Computed values

Crystal, Space group, System, Theory, Remark, Result
rhombohedral KMoF7, R3, (12-32) surface plane, r2SCAN+rVV10, -, γ_surf 0.30 J/m²
LaBiMgSiO6, P21, -, r2SCAN, -, volumetric mass density 7.37 g cm⁻³; decomposition energy ΔEd (compound minus competing phases) 85 meV atom⁻¹; cohesion energy 5.72 eV per atom
KInThCl6, P-6, -, r2SCAN+rVV10, -, highest zone-centre vibrational wavenumber excluding the longitudinal-optical (LO) shift 262 cm^-1; ν (strongest Raman line) 262 cm^-1; differential Raman cross-section per unit volume of the most intense peak above 50 cm⁻¹ 338.5 10⁻⁹ per cm and steradian; fraction of the total integrated Raman intensity in the strongest peak 29 %; total Raman efficiency S_tot for shifts above 50 cm⁻¹ without LO lines 1171.7 10⁻⁹ per cm and steradian
cubic SrCa2, Fd-3m, -, r2SCAN, -, largest local moment 0.05 μ_B; spontaneous magnetization 0.00 T; absolute value of the spin polarization at EF 0.00 %; energy change from FM to the most stable non-FM ordering -21 meV per magnetic atom
monoclinic RbTaVO5F, Cc, -, r2SCAN, -, net magnetic moment μ 0.00 Bohr magnetons per atom
monoclinic MnFeSi2, P21, (100) surface plane, r2SCAN, -, WF 4.29 eV
rhombohedral Na2NiBeGa4As3, R3m, -, r2SCAN, -, volumetric mass density 4.83 g cm⁻³; decomposition energy ΔEd (compound minus competing phases) 142 meV atom⁻¹; cohesion energy 3.10 eV per atom; Fermi-level density of states 0.24 per eV per atom
tetragonal AgAlSi2As4, I-4, -, r2SCANh, without LO-TO splitting, highest-frequency Γ mode without LO–TO splitting 401 cm^-1